Computed values

amorphous InGaZnO₄ quenched at 3 K/ps, Ga atom (bonded to 4 O; 3.49 Å from the defect) at an O vacancy holding two H (charge +2; as one H on metal and a hydroxyl; the missing O was bonded to 1 In, 1 Ga and 1 Zn; nearest metals In at 2.0 Å, Ga at 2.0 Å, Zn at 2.5 Å, Zn at 2.9 Å and Ga at 2.9 Å) / r²SCAN (remark: not checked against measurements; a learned potential made the glass; without the cell's charged background, about 0.2 eV higher per unit of positive charge; with the core hole its sign may differ) / initial-state Ga 1s core-level binding energy shift relative to the Ga average in the defect-free film 0.13 eV / initial-state Ga 1s core-level shift (CLS) from the same atom's binding energy in the pristine structure 0.04 eV